Formula & Case & Method & Remark & Result \\
\hline
amorphous InZnO_x (In/Zn = 1/2) & O atom (bonded to 2 In and 2 Zn; 2.78 Å from the defect) at interstitial H (charge -1; as H on metal; nearest metals Zn at 1.8 Å, In at 2.0 Å, Zn at 2.8 Å, Zn at 3.0 Å and In at 3.0 Å) & r2SCAN & such values missed their lab check; a learned potential made the glass; usually not the lowest form at this charge; the sign means little, as η is near 1 & ¹⁷O NMR quadrupolar coupling parameter C_Q -2.13 MHz; EFG tensor asymmetry 0.98 \\
amorphous 2:1:3 indium-gallium-zinc oxide & O atom (bonded to 1 In and 2 Zn; to 2 In and 2 Zn without the defect; 2.70 Å from the defect) at an O vacancy (charge 0; the missing O was bonded to 3 In and 1 Zn; nearest metals In at 2.2 Å, In at 2.3 Å, Zn at 2.4 Å, Zn at 3.2 Å and Zn at 3.2 Å) & HSE06 on r²SCAN geometries & such values missed their lab check; a learned potential made the glass; it may ionize in a larger cell; includes a lasting rearrangement of the glass; the sign means little, as η is near 1 & ¹⁷O NMR quadrupolar coupling parameter C_Q 4.15 MHz \\
amorphous GaZnO_x (Ga/Zn = 5/1) & O atom (bonded to 3 Ga; 3.85 Å from the defect) at interstitial H (charge -1; as a hydroxyl; nearest metals Zn at 2.5 Å, Ga at 2.5 Å, Ga at 2.6 Å, Ga at 2.6 Å and Ga at 2.8 Å) & r2SCAN & such values missed their lab check; a learned potential made the glass; metals trap two of the electrons & ¹⁷O NMR quadrupolar coupling parameter C_Q 5.72 MHz; EFG tensor asymmetry 0.54 \\
amorphous Ga-Zn oxide (Ga:Zn = 2:1) & O atom (bonded to 1 Ga and 2 Zn at 1.88 to 2.05 Å), defect-free, quenched sample 4 & r2SCAN & such values missed their lab check; a learned potential made the glass & ¹⁷O NMR quadrupolar coupling parameter C_Q -2.92 MHz; EFG tensor asymmetry 0.51 \\
amorphous 2:1:2 indium-gallium-zinc oxide & O atom (neighbours Zn at 1.95 Å (which has 4 O), Zn at 2.00 Å (4 O), Zn at 2.05 Å (5 O), In at 2.34 Å (5 O); 2.66 Å from the defect) at an O vacancy holding one H (charge -1; as H on metal; the missing O was bonded to 1 In, 1 Ga and 1 Zn; nearest metals Ga at 1.8 Å, Zn at 1.9 Å, Zn at 2.5 Å, In at 2.7 Å and Ga at 3.6 Å) & r2SCAN & such values missed their lab check; a learned potential made the glass; it may ionize in a larger cell; metals trap two of the electrons, and in HSE06 such forms are almost never as stable as charge +1 & ¹⁷O NMR quadrupolar coupling parameter C_Q -3.02 MHz; EFG tensor asymmetry 0.62 \\
amorphous In-Ga oxide (In:Ga = 2:1) & O atom (bonded to 2 In and 1 Ga; 2.74 Å from the defect) at an O vacancy with one H 4.4 Å away (charge +1; as H on metal; the missing O was bonded to 1 In and 2 Ga; the metals nearest to the vacant site are Ga at 2.1 Å, Ga at 2.5 Å, In at 2.7 Å, In at 3.1 Å and Ga at 3.2 Å) & r2SCAN & such values missed their lab check; a learned potential made the glass & ¹⁷O NMR quadrupolar coupling parameter C_Q 5.73 MHz; EFG tensor asymmetry 0.13 \\
amorphous InGaO_x (In/Ga = 1/5) & O atom (bonded to 3 Ga; 2.73 Å from the defect) at an O vacancy with one H 4.1 Å away (charge +1; as H on metal; the missing O was bonded to 3 Ga; the metals nearest to the vacant site are Ga at 2.2 Å, Ga at 2.6 Å, Ga at 2.9 Å, Ga at 3.1 Å and Ga at 3.1 Å) & LAK on r²SCAN geometries & such values missed their lab check; a learned potential made the glass & ¹⁷O NMR quadrupolar coupling parameter C_Q 6.55 MHz \\
amorphous 10:1:1 indium-gallium-zinc oxide & O atom (bonded to 3 In at 2.06 to 2.09 Å), defect-free, quenched sample 5 & r2SCAN & such values missed their lab check; a learned potential made the glass & ¹⁷O NMR quadrupolar coupling parameter C_Q 4.83 MHz; EFG tensor asymmetry 0.72 \\
amorphous 3:1:1 indium-gallium-zinc oxide & O atom (bonded to 1 In and 2 Ga; 3.14 Å from the defect) at an O vacancy with one H 2.7 Å away (charge -1; as H on metal; the missing O was bonded to 2 In and 1 Ga; the metals nearest to the vacant site are In at 1.5 Å, Ga at 1.7 Å, In at 2.9 Å, Zn at 3.2 Å and In at 3.3 Å) & LAK on r²SCAN geometries & such values missed their lab check; a learned potential made the glass; metals trap two of the electrons, and in HSE06 such forms are almost never as stable as charge +1; includes a lasting rearrangement of the glass & ¹⁷O NMR quadrupolar coupling parameter C_Q 4.38 MHz \\
amorphous InZnO_x (In/Zn = 2/1) & O atom (bonded to 4 In; 3.13 Å from the defect) at an O vacancy (charge 0; the missing O was bonded to 3 In; nearest metals In at 1.3 Å, In at 1.7 Å, In at 3.4 Å, Zn at 3.5 Å and In at 3.5 Å) & LAK on r²SCAN geometries & such values missed their lab check; a learned potential made the glass; the structure isn't a minimum in HSE06; it may ionize in a larger cell; includes a lasting rearrangement of the glass & ¹⁷O NMR quadrupolar coupling parameter C_Q 2.36 MHz \\
Ga2O3 (amorphous) & O atom (bonded to 3 Ga at 1.82 to 2.16 Å), defect-free, quenched sample 5 & HSE06 on r²SCAN geometries & such values missed their lab check; a learned potential made the glass & ¹⁷O NMR quadrupolar coupling parameter C_Q -5.10 MHz \\
amorphous 1:1:2 indium-gallium-zinc oxide & O atom (bonded to 4 Zn; 3.14 Å from the defect) at an O vacancy holding one H (charge -1; as H on metal; the missing O was bonded to 1 In, 1 Ga and 2 Zn; nearest metals In at 2.0 Å, Zn at 2.0 Å, Zn at 2.1 Å, Ga at 2.2 Å and Zn at 3.4 Å) & HSE06 on r²SCAN geometries & such values missed their lab check; a learned potential made the glass; metals trap two of the electrons, and in HSE06 such forms are almost never as stable as charge +1 & ¹⁷O NMR quadrupolar coupling parameter C_Q -1.23 MHz \\
amorphous 3:2:1 indium-gallium-zinc oxide & O atom (bonded to 2 Ga and 1 Zn at 1.81 to 1.95 Å), defect-free, quenched sample 7 & HSE06 on r²SCAN geometries & such values missed their lab check; a learned potential made the glass & ¹⁷O NMR quadrupolar coupling parameter C_Q 4.98 MHz \\
amorphous In-Ga-Zn oxide (In:Ga:Zn = 1:1:4) & O atom (bonded to 4 Zn; 3.44 Å from the defect) at an O vacancy (charge +2; the missing O was bonded to 1 Ga and 3 Zn; nearest metals Ga at 1.8 Å, Zn at 2.0 Å, Zn at 2.3 Å, Zn at 2.5 Å and Ga at 2.9 Å) & r2SCAN & such values missed their lab check; a learned potential made the glass & ¹⁷O NMR quadrupolar coupling parameter C_Q -2.27 MHz; EFG tensor asymmetry 0.17 \\
amorphous In-Ga-Zn oxide (In:Ga:Zn = 1:3:6) & O atom (bonded to 1 Ga and 3 Zn; 2.86 Å from the defect) at an O vacancy holding one H (charge -1; as H on metal; the missing O was bonded to 4 Zn; nearest metals Zn at 1.6 Å, Zn at 1.8 Å, Zn at 1.8 Å, Zn at 2.3 Å and Zn at 3.1 Å) & LAK on r²SCAN geometries & such values missed their lab check; a learned potential made the glass; metals trap two of the electrons, and in HSE06 such forms are almost never as stable as charge +1 & ¹⁷O NMR quadrupolar coupling parameter C_Q 2.52 MHz \\
InGaZnO4 in a low-density amorphous state at 5.53 g/cm³ & O atom (bonded to 1 In and 2 Ga; 2.53 Å from the defect) at an O vacancy (charge 0; the missing O was bonded to 2 In and 2 Ga; nearest metals Ga at 1.8 Å, In at 1.9 Å, Ga at 2.4 Å, In at 2.6 Å and Ga at 3.4 Å) & r2SCAN & such values missed their lab check; a learned potential made the glass & ¹⁷O NMR quadrupolar coupling parameter C_Q 4.34 MHz; EFG tensor asymmetry 0.53 \\
amorphous InZnO_x (In/Zn = 1/1) & O atom (bonded to 3 In and 1 Zn; 3.17 Å from the defect) at an O vacancy holding two H (charge +2; as one H on metal and a hydroxyl; the missing O was bonded to 3 In and 1 Zn; nearest metals Zn at 1.8 Å, In at 2.2 Å, In at 2.3 Å, In at 2.8 Å and In at 3.0 Å) & LAK on r²SCAN geometries & such values missed their lab check; a learned potential made the glass; the sign means little, as η is near 1 & ¹⁷O NMR quadrupolar coupling parameter C_Q 1.87 MHz \\
amorphous 2:3:1 indium-gallium-zinc oxide & O atom (bonded to 1 In and 2 Ga; 2.87 Å from the defect) at an O vacancy holding two H (charge +2; as one H on metal and a hydroxyl; the missing O was bonded to 1 In, 2 Ga and 1 Zn; nearest metals Ga at 1.8 Å, Ga at 2.3 Å, In at 2.4 Å, Zn at 2.8 Å and Ga at 3.4 Å) & LAK on r²SCAN geometries & such values missed their lab check; a learned potential made the glass & ¹⁷O NMR quadrupolar coupling parameter C_Q 5.61 MHz \\
amorphous InZnO_x (In/Zn = 5/1) & O atom (bonded to 3 In; 3.00 Å from the defect) at an O vacancy holding one H (charge +1; as H on metal; the missing O was bonded to 3 In; nearest metals In at 1.9 Å, In at 2.0 Å, In at 2.1 Å, In at 3.6 Å and In at 3.7 Å) & HSE06 on r²SCAN geometries & such values missed their lab check; a learned potential made the glass & ¹⁷O NMR quadrupolar coupling parameter C_Q 5.90 MHz \\
amorphous 2:1:1 indium-gallium-zinc oxide & O atom (bonded to 2 In and 2 Zn; 3.87 Å from the defect) at an O vacancy holding one H (charge -1; as H on metal; the missing O was bonded to 1 Ga and 2 Zn; nearest metals Zn at 1.6 Å, Ga at 1.6 Å, Zn at 2.6 Å, Zn at 2.7 Å and Zn at 3.4 Å) & LAK on r²SCAN geometries & such values missed their lab check; a learned potential made the glass; it may ionize in a larger cell; metals trap two of the electrons, and in HSE06 such forms are almost never as stable as charge +1 & ¹⁷O NMR quadrupolar coupling parameter C_Q 1.95 MHz \\
amorphous In-Zn oxide (In:Zn = 1:5) & O atom (bonded to 1 In and 3 Zn; to 4 Zn without the defect; 2.52 Å from the defect) at interstitial H (charge -1; as H on metal; nearest metals Zn at 1.7 Å, Zn at 1.7 Å, Zn at 1.9 Å, Zn at 3.1 Å and Zn at 3.2 Å) & HSE06 on r²SCAN geometries & such values missed their lab check; a learned potential made the glass; usually not the lowest form at this charge; the sign means little, as η is near 1 & ¹⁷O NMR quadrupolar coupling parameter C_Q -3.61 MHz \\
amorphous 1:2:1 indium-gallium-zinc oxide & O atom (bonded to 1 Ga and 2 Zn at 1.82 to 1.93 Å) (the lower in coupling of 2 such), defect-free, quenched sample 6 & r2SCAN & such values missed their lab check; a learned potential made the glass & ¹⁷O NMR quadrupolar coupling parameter C_Q 4.83 MHz; EFG tensor asymmetry 0.55 \\
amorphous InZnO_x (In/Zn = 1/3) & O atom (bonded to 4 Zn at 1.92 to 2.04 Å), defect-free, quenched sample 6 & r2SCAN & such values missed their lab check; a learned potential made the glass & ¹⁷O NMR quadrupolar coupling parameter C_Q -1.49 MHz; EFG tensor asymmetry 0.01 \\
amorphous GaZnO_x (Ga/Zn = 1/2) & O atom (bonded to 1 Ga and 2 Zn; 2.88 Å from the defect) at an O vacancy holding one H (charge -1; as H on metal; the missing O was bonded to 3 Ga; nearest metals Ga at 1.5 Å, Ga at 1.9 Å, Ga at 2.0 Å, Zn at 2.5 Å and Zn at 3.4 Å) & HSE06 on r²SCAN geometries & such values missed their lab check; a learned potential made the glass; it may ionize in a larger cell; metals trap two of the electrons, and in HSE06 such forms are almost never as stable as charge +1 & ¹⁷O NMR quadrupolar coupling parameter C_Q 4.12 MHz \\